Simulation summary

Q: What does N12 give for Ti3Pt (No. 63)?
A: The formation energy per atom is -0.44 eV per atom.

Q: What does PBEsol give for Mg2NiS4 (No. 74)?
A: The average volume per atom is 18.5 Å³/atom.

Task: estimate the PBEsol result for HfTi3N2 (No. 99).
Answer: bulk elastic modulus 198 GPa

Task: estimate the r2SCAN+D3(BJ) result for C2H9N11O8 (No. 15) (at 2 GPa).
Answer: wavenumber of the lowest-lying optical phonon at the Brillouin zone centre (negative if imaginary) 47.26 1/cm

Q: What does HSE06 give for Sr4SeTe3 (No. 65) (-2.4% uniaxial strain along [100])?
A: The average volume per atom is 35.4 Å³/atom.

Q: What does PBEsol give for MgSc2SiS6 (R-3)?
A: The elastic stiffness coefficient c13 is 46.08 GPa, the elastic stiffness coefficient c33 is 129.6 GPa, the elastic stiffness coefficient c44 is 34.12 GPa, the isotropic Poisson ratio (VRH) is 0.289, the isotropic aggregate VP is 6.158 km s⁻¹ and the transverse sound velocity vt of the polycrystalline aggregate is 3.354 km s⁻¹.

Q: What does r²SCAN give for WPt3 (No. 223)?
A: The formation energy per atom is -0.12 eV per atom.

Task: estimate the PBEsol result for NbVF6 (No. 139).
Answer: average volume per atom 15.8 Å³/atom

Q: What does optB86b-vdW give for RhIn3 (No. 136) (at 8 GPa)?
A: The mean density of states in a window of roughly ±0.4 eV centred on EF is 0.270 states/eV per atom.

Q: What does HSE06 give for Sn4HgSeTe4 (No. 107) (+1.5% shear strain between [110] and [001])?
A: The calculated electronic band gap is 0.00 eV.

Q: What does SOGGA give for scrutinyite-type SnO2 (-3% biaxial strain in the (100) plane)?
A: The optical absorption threshold at 10 per micron is 3.596 eV, the reflectance at 589 nm is 15.51 %, the refractive index at a wavelength of 589 nm is 2.292, the optical extinction coefficient at a wavelength of 589 nm is 0.120, the refractive index at a wavelength of 193 nm is 2.193 and the optical extinction coefficient at a wavelength of 193 nm is 0.762.
Measurements on unstrained SnO2 (tetragonal, P42/mnm) find a refractive index of 1.996 (at 589 nm).

Q: What does r2SCAN+D3(BJ) give for C10H9NO2 (P21)?
A: The maximum first-shell bond length around oxygen is 1.215 Å.

Task: estimate the LDA result for LiHfRhSn (No. 216) (remark: without LO-TO splitting).
Answer: top zone-centre optical mode 400 1/cm

Q: What does PBEsol give for SrV2MoO8 (No. 12) (-1.5% biaxial strain in the (010) plane)?
A: The net spin moment is 0.13 μ_B/atom.

Q: What does PET-OMat-S (machine-learned potential) give for Ni6PtGe4 (No. 156) (remark: without LO-TO splitting)?
A: The top zone-centre optical mode is 304 1/cm.

Q: What does HSE06+D3 give for CS2 (No. 136)?
A: The calculated min. direct gap is 4.065 eV.

Task: estimate the HSE06 result for ilmenite-type LiNbO3 (+1.5% uniaxial strain along [1-100]).
Answer: strain averaged over the two transverse directions -0.423 %

Task: estimate the HSE06 result for Rb2KHoF6 (No. 87).
Answer: maximum site-projected spin moment 3.928 μB

Q: What does SevenNet-0 (machine-learned potential) give for Ti2ZnN MAX phase (+2.25% shear strain between [0001] and [11-20])?
A: The E_strain is 1.101 meV/atom and the shear component of the stress tensor is 1.202 GPa.

Q: What does r²SCAN give for W6CoPtNi4 (Amm2) (-1.5% biaxial strain in the (100) plane)?
A: The average volume per atom is 13.2 Å³/atom.

Q: What does rVV10 give for C10H6O6 (No. 15) (at 1 GPa) (remark: without LO-TO splitting)?
A: The top zone-centre optical mode is 3230 1/cm.

Q: What does PBEsol give for RbCo3O6 (No. 12) (+2% biaxial strain in the (010) plane)?
A: The net spin moment is 0.20 μ_B/atom.

Task: estimate the PBEsol result for Cd2SeTe (No. 115) (+3% uniaxial strain along [100], other dimensions held) (remark: without LO-TO splitting).
Answer: top zone-centre optical mode 161 1/cm

Q: What does rVV10 give for C18H10Cl2O2S2 (P-1) (at 2 GPa) (remark: doubtful)?
A: The electron band mass is 4.50 m_0.